Simulation summary

DFT-r2SCAN gives Mg_Al substitution at the Σ3 (112)[11̄0] STGB in CsCl-type RuAl (1.15 solutes per nm² of boundary) a minimum Mg–Ru separation of 2.61 angstrom, a minimum Mg–Al separation of 2.72 angstrom, a Bader charge of the Mg solute of 1.59 e and a normal expansion relative to the clean grain boundary of 0.02 angstrom.